{"formula": "quartz (SiO2)", "sg": "P3221, No. 154", "case": "carbon on the silicon site (C_{Si}), charge -1, spin 1/2, about C1 symmetry, nucleus: O with 2 Si at 1.60 to 1.61 Å, 3.78 Å from the atom with the most spin", "xc": "PBEsol on HSE06 geometries", "remark": "this charge is never the stable one", "isotropic hyperfine parameter a for ¹⁷O [MHz]": -11.4, "¹⁷O anisotropic hfi parameter (A∥ − a)/2 [MHz]": -0.68, "electric quadrupole interaction constant eQV_zz/h of O-17 [MHz]": -5.53, "spin-up minus spin-down electron count in the atom's Voronoi cell [electrons]": 0.005}